First-principles data

## CaBi4O9 in P2/c, evaluated at temperature T = 300 K
r²SCAN results
lattice thermal conductivity κ_L of an individual 100 nm crystallite along the a axis: 1.2 W m-1 K-1
single-grain lattice thermal conductivity κ_l (b axis, 100 nm grain): 1.2 W m-1 K-1
κ_L along c in a single 100 nm grain: 1.4 W m-1 K-1

## SrSb2O4 in C2/m, evaluated at temperature T = 300 K
r²SCAN+rVV10 results
lattice thermal conductivity κ_L of an individual 100 nm crystallite along the a axis: 0.77 W m-1 K-1
single-grain lattice thermal conductivity κ_l (b axis, 100 nm grain): 7.1 W m-1 K-1
κ_L along c in a single 100 nm grain: 1.4 W m-1 K-1